Calculated properties

* N4Ta2Y in Cmcm, orthorhombic: r2SCAN surface formation energy of the most favourable termination of the easiest face at the N-rich extreme 1.44 J/m2
* Hf3MgN in Cmcm, orthorhombic: r2SCAN surface formation energy of the most favourable termination of the easiest face at the N-rich extreme 1.19 J/m2, work function Φ for the most stable facet and termination at the N-rich limit 3.33 eV
* InTi3N2 in P63/mmc: r2SCAN surface formation energy of the most favourable termination of the easiest face at the N-rich extreme 1.58 J/m2, work function Φ for the most stable facet and termination at the N-rich limit 3.56 eV
* GeN2Ti3 in P63/mmc, hexagonal: r2SCAN surface formation energy of the most favourable termination of the easiest face at the N-rich extreme 1.60 J/m2, work function Φ for the most stable facet and termination at the N-rich limit 3.30 eV